Calculated properties

PBEsol run on LaAl (P2₁/m) finished: length of lattice vector a = 4.489 angstrom, b = 4.298 angstrom, cell parameter along the c axis = 6.262 angstrom, calculated density = 4.890 g/cm3, ⟨d_NN⟩ = 2.938 angstrom, average distance between Al and its 2 nearest neighbours = 2.624 angstrom; vs observed: LaAl (Cmcm): density = 5.145 g/cm³ (X-ray density)
r²SCAN run on TiRu2Ge (P4/mmm) finished: length of lattice vector a = 4.232 angstrom, cell parameter along the c axis = 3.094 angstrom, calculated density = 9.672 g/cm3, ⟨d_NN⟩ = 2.621 angstrom
r²SCAN run on TiMnRhGe (F4̄3m) finished: length of lattice vector a = 5.942 angstrom, calculated density = 8.813 g/cm3, ⟨d_NN⟩ = 2.573 angstrom
r²SCAN run on Ag₂CdGeTe₄ (I4̄2m) finished: length of lattice vector a = 6.361 angstrom, cell parameter along the c axis = 12.76 angstrom, calculated density = 5.863 g/cm3, ⟨d_NN⟩ = 2.693 angstrom, average distance between Te and its 4 nearest neighbours = 2.760 angstrom